* reaction NH3* + F* → NH2* + HF* on Mo/Si-terminated tetragonal MoSi2(110): harmonic transition-state theory on RPBE//rev-vdW-DF2 log₁₀(k1/s⁻¹), forward step, per site with θ = 1 for each adsorbed reactant, T = 200 °C -1.6, log₁₀(k1/s⁻¹), forward step, per site with θ = 1 for each adsorbed reactant, T = 300 °C 0.7, log₁₀(k1/s⁻¹), forward step, per site with θ = 1 for each adsorbed reactant, T = 400 °C 2.4, log10(k_rev/s⁻¹) at 300 °C, per site at unit coverages 10.0
* gaseous AsMe2Ph, name: dimethyl(phenyl)arsine: G0W0@ωB97X-D3(BJ)//ωB97X-D3(BJ) vertical ionization energy from occupied level 7 (counted from the HOMO, degenerate levels as one) 13.3 eV, vertical ionization energy from occupied level 8 (counted from the HOMO, degenerate levels as one) 13.9 eV, vertical ionization energy from occupied level 9 (counted from the HOMO, degenerate levels as one) 14.4 eV, vertical ionization energy from occupied level 10 (counted from the HOMO, degenerate levels as one) 14.6 eV, vertical ionization energy from occupied level 11 (counted from the HOMO, degenerate levels as one) 15.2 eV, vertical ionization energy from occupied level 12 (counted from the HOMO, degenerate levels as one) 16.8 eV
* polar orthorhombic (Pca21) HfO2 with Tb on 6.25% of the cation sites and compensating vacancies on 1.56% of the O sites, stress-free, one quasi-random Hf30Tb2O63 cell: hybrid DFT (HSE06) (remark: not checked against measurements; 4f levels left out) theoretical band-gap energy (counting any defect levels) 4.99 eV
* gas-phase dissociation MgPh2⁻ → MgPh + Ph⁻: ωB97M-V//ωB97X-D3(BJ) (remark: not checked against measurements) energy of dissociation at 0 K 2.50 eV
* H_O in a-InGeO (In:Ge = 5:1), averaged across sites: HSE06 (relaxed in HSE06) + transition-state theory with r²SCAN prefactors (remark: a learned potential made the glass; not checked against measurements; in r2SCAN it would probably ionise first at some sites) log₁₀ Γ (Γ in s⁻¹), minimum-barrier hop from metal-bonded H to hydroxyl, charge +1, T = 100 °C -0.2, log₁₀ Γ (Γ in s⁻¹), minimum-barrier hop from metal-bonded H to hydroxyl, charge +1, T = 250 °C 3.6, log₁₀ Γ (Γ in s⁻¹), minimum-barrier hop from metal-bonded H to hydroxyl, charge +1, T = 400 °C 5.8
* clean InN(10-10), reaction NH3(g) → NH2* + H* (dissociative adsorption; NH2 goes to the In atom and H to the N atom) at two top atoms that face each other across a trough (bare In and bare N), 1.61 nm² cell: HSE06-D3(BJ)//r²SCAN+rVV10 (remark: not checked against measurements) adsorption energy of the reactant before it reacts (negative values mean binding) -1.46 eV, reaction energy with the separated reactants as the zero of energy, to the product -1.69 eV
* rearranged form of amorphous Si3N4 with NH2 and NH, one impact of a neutral 25 eV Cl atom, incident along the normal, on a line that passes 1.12 Å from N 4.2 Å below the top and 0.41 Å from Si 5.2 Å below the top, slab at 0 K, depths below the host's highest atom, negative above it: r²SCAN molecular dynamics (remark: one trajectory, not a mean; a learned potential made the glass) instantaneous depth of the bombarding particle 33 fs into the trajectory 2.73 Å, instantaneous depth of the bombarding particle 39 fs into the trajectory 3.35 Å, instantaneous depth of the bombarding particle 45.4 fs into the trajectory 3.85 Å, instantaneous depth of the bombarding particle 83.6 fs into the trajectory 4.37 Å, instantaneous depth of the bombarding particle 241.1 fs into the trajectory 3.74 Å, instantaneous depth of the bombarding particle 362.5 fs into the trajectory 3.85 Å
* diamond cubic Si (space group Fd-3m), Ag on Si's site, charge +1, spin 1, about Cs symmetry, nucleus: Si with 4 Si at 2.35 to 2.36 Å, 5.84 Å from the atom with the most spin, mean of 4 alike: DD-PBE0 on HSE06 geometries (remark: the ground state is unsure; the isotropic part lacks core polarization) ²⁹Si isotropic hf coupling (Axx + Ayy + Azz)/3 -3.11 MHz, axial component b of the ²⁹Si hyperfine tensor (A∥ = a + 2b) -1.11 MHz